Simulation summary

* Ta (space group Im-3m): rVV10 C33 260 GPa, C44 83.0 GPa, C66 83.0 GPa [experiment: C44 = 82 GPa (bcc)]
* cubic perovskite potassium manganese fluoride: optB86b-vdW C33 114 GPa, C44 24.5 GPa, C66 24.5 GPa [experiment: C44 = 25.6 GPa (perovskite, single crystal, 298 K, Brillouin light scattering)]
* rock-salt calcium selenide (space group Fm-3m, no. 225): r²SCAN+rVV10 C33 123 GPa, C44 29.8 GPa, C66 29.8 GPa
* rock-salt rubidium fluoride: rVV10 C33 70.3 GPa, C44 9.7 GPa, C66 9.7 GPa [experiment: C44 = 9.25 GPa (rocksalt)]